DFT results

formula  symmetry  functional  result
Sc₈RuZn₂  #12  DFT (r2SCAN)  mean Bader basin volume (Sc) 14.6 Å³; mean Bader basin volume (Ru) 42.6 Å³; mean Bader basin volume (Zn) 35.1 Å³
Ba₃Pt₂Zn₂  #71  DFT (r2SCAN)  mean Bader basin volume (Ba) 29.2 Å³; mean Bader basin volume (Pt) 36.2 Å³; mean Bader basin volume (Zn) 21.7 Å³
Na₄Sc₃CrTe₈  #166  r2SCAN+rVV10  mean Bader basin volume (Na) 10.0 Å³; mean Bader basin volume (Sc) 11.8 Å³; mean Bader basin volume (Cr) 12.9 Å³; mean Bader basin volume (Te) 44.7 Å³
Pd₁₄SbAs  #38  DFT (r2SCAN)  mean Bader basin volume (Pd) 15.3 Å³; mean Bader basin volume (Sb) 16.0 Å³; mean Bader basin volume (As) 14.8 Å³
MnRh₅In₄  #123  DFT (r2SCAN)  mean Bader basin volume (Mn) 11.0 Å³; mean Bader basin volume (Rh) 18.0 Å³; mean Bader basin volume (In) 14.7 Å³
Cu2CdSiSe3S  Cm  DFT (r2SCAN)  mean Bader basin volume (Cu) 14.9 Å³; mean Bader basin volume (Cd) 20.7 Å³; mean Bader basin volume (Si) 8.5 Å³; mean Bader basin volume (Se) 29.2 Å³; mean Bader basin volume (S) 25.5 Å³
SrCu₂SbAs  #129  DFT (r2SCAN)  mean Bader basin volume (Sr) 18.6 Å³; mean Bader basin volume (Cu) 15.5 Å³; mean Bader basin volume (Sb) 30.2 Å³; mean Bader basin volume (As) 22.8 Å³
V₂CAs MAX phase  -  DFT (r2SCAN)  mean Bader basin volume (V) 8.6 Å³; mean Bader basin volume (C) 11.3 Å³; mean Bader basin volume (As) 18.6 Å³
Ca2AgCoN2  Pmmm  DFT (r2SCAN)  mean Bader basin volume (Ag) 21.9 Å³; mean Bader basin volume (Ca) 13.0 Å³; mean Bader basin volume (Co) 19.0 Å³; mean Bader basin volume (N) 14.9 Å³
bismuth triselenide  #12  r2SCAN+rVV10  mean Bader basin volume (Bi) 24.6 Å³; mean Bader basin volume (Se) 33.2 Å³
RhAuBi4  P4/mmm  r2SCAN+rVV10  mean Bader basin volume (Rh) 21.0 Å³; mean Bader basin volume (Au) 25.0 Å³; mean Bader basin volume (Bi) 28.0 Å³
Zr6NiSi2  P-62m  DFT (r2SCAN)  mean Bader basin volume (Zr) 17.1 Å³; mean Bader basin volume (Ni) 21.0 Å³; mean Bader basin volume (Si) 25.1 Å³
RuRh₄  #87  DFT (r2SCAN)  mean Bader basin volume (Ru) 13.5 Å³; mean Bader basin volume (Rh) 13.7 Å³
ScIn₂Ga  #123  DFT (r2SCAN)  mean Bader basin volume (Sc) 12.7 Å³; mean Bader basin volume (In) 24.1 Å³; mean Bader basin volume (Ga) 22.4 Å³
Gd₂Mn₃Cu₉P₇  #174  DFT (r2SCAN)  mean Bader basin volume (Gd) 16.2 Å³; mean Bader basin volume (Mn) 11.1 Å³; mean Bader basin volume (Cu) 11.7 Å³; mean Bader basin volume (P) 18.2 Å³
Sc6Zn2In  Immm  DFT (r2SCAN)  mean Bader basin volume (Sc) 16.3 Å³; mean Bader basin volume (Zn) 29.0 Å³; mean Bader basin volume (In) 42.6 Å³